DFT results

Compound	Case	Method	Remark	Result
hydroxylated α-cristobalite SiO2(101) (single silanols, 4.9 OH/nm²)	C atom (in C2H6O2Sb; bonded to 3 H and C) of the adsorbed product of the step O-Sb(OEt)2* + H2O → O-Sb(OH)(OEt)* + EtOH (earlier: Sb(OEt)3 binds at O-H and loses OEt as EtOH), surface coverage 0.61 nm⁻²	r2SCAN+rVV10	the product may have lower forms	r(C-H) 1.09 Å; d_C-C 1.51 Å; height h above the top non-H atom of the adsorbate-free slab 1.6 Å
clean Pd(111) surface	C atom (in C2H5Zn; bonded to 2 H, C and Zn) of the adsorbed product of the step ZnEt2 → ZnEt* + Et*, surface coverage 0.95 nm⁻²	r2SCAN+rVV10	the product may have lower forms	r(C-H) 1.09 Å; d_C-C 1.53 Å; r(C-Zn) 1.96 Å; height h above the top non-H atom of the adsorbate-free slab 3.8 Å
clean Mo(110) surface	C atom (in C10H24N3W; bonded to 3 H and C; one of 6 alike) of reacted W(NtBu)2(NMe2)2 (split into C10H24N3W (on Mo) and C2H6N (on Mo)), surface coverage 0.65 nm⁻²	r2SCAN+rVV10	other products may be lower	r(C-H) 1.09 Å; d_C-C 1.53 Å; height h above the top non-H atom of the adsorbate-free slab 4.7 Å
clean Al(111) surface	C atom (in CH2; bonded to 2 H, and to 2 Al of the surface) of the adsorbed product of the step Me* → CH2* + H* (earlier: Me is adsorbed alone), surface coverage 0.91 nm⁻²	r2SCAN+rVV10	the product may have lower forms	r(C-H) 1.10 Å; shortest C–Al_surf bond distance 1.99 Å; longest adsorbate–surface C–Al bond 2.00 Å; height h above the top non-H atom of the adsorbate-free slab 1.5 Å
bare 4H-SiC(11-20)	C atom (bonded to H and 2 C; one of 2 alike) of intact adsorbed aniline, coverage 0.93 per nm²	r2SCAN+rVV10	-	r(C-H) 1.09 Å; d_min(C–C) 1.34 Å; upper end of the C–C bond-length range 1.51 Å; height h above the top non-H atom of the adsorbate-free slab 2.4 Å
clean Ir(111) surface	C atom (bonded to H, 2 C and Hf) of intact adsorbed HfCp(NMe2)3, surface coverage 0.98 nm⁻²	r2SCAN+rVV10	partly dissociated, with a bond stretched by over 18%	r(C-H) 1.09 Å; d_min(C–C) 1.36 Å; upper end of the C–C bond-length range 1.47 Å; r(C-Hf) 2.83 Å; height h above the top non-H atom of the adsorbate-free slab 3.0 Å
OH-terminated amorphous Al2O3 (7.2 OH nm⁻²)	C atom (in a molecule with no bond to the surface; bonded to H, N and 2 C; one of 2 alike) of intact adsorbed SiH3(NiPr2), surface coverage 0.90 nm⁻²	r2SCAN+rVV10	one small patch, and a learned potential made the glass; the surface is metastable, as it has a lower form	r(C-H) 1.09 Å; r(C-N) 1.50 Å; d_min(C–C) 1.52 Å; upper end of the C–C bond-length range 1.53 Å; height h above the top non-H atom of the adsorbate-free slab 0.6 Å
clean W(110) surface	C atom (bonded to H and 2 C, and to 3 W of the surface) of intact adsorbed tricarbonyl(1,3-cyclohexadiene)ruthenium, surface coverage 0.88 nm⁻²	r2SCAN+rVV10	partly dissociated, with a bond stretched by over 18%	r(C-H) 1.17 Å; d_min(C–C) 1.50 Å; upper end of the C–C bond-length range 1.52 Å; shortest C–W_surf bond distance 2.32 Å; longest adsorbate–surface C–W bond 2.51 Å; height h above the top non-H atom of the adsorbate-free slab 1.7 Å
hydrogen-free diamond(100) (2×1) symmetric-dimer surface	C atom (in C8H23HfN4; bonded to 3 H and N; one of 7 alike) of reacted Hf(NMe2)4 (split into C8H23HfN4 (on C) and H (on C)), surface coverage 0.99 nm⁻²	r2SCAN+rVV10	other products may be lower	r(C-H) 1.10 Å; r(C-N) 1.45 Å; height h above the top non-H atom of the adsorbate-free slab 4.9 Å
F-terminated monoclinic HfO2(001) (7.6 bridging F/nm²)	C atom (bonded to H and 2 C; one of 5 alike) of intact adsorbed aniline, surface coverage 0.95 nm⁻²	r2SCAN+rVV10	one of several forms of this termination; the surface is metastable, as it has a lower form	r(C-H) 1.08 Å; d_C-C 1.39 Å; height h above the top non-H atom of the adsorbate-free slab 2.5 Å